DFT results

With r2SCAN0, we obtain for silver(I) phosphate (Ag3PO4) [P-43n, cubic] (r2SCAN-optimized structure) a calculated Eg of 2.80 eV.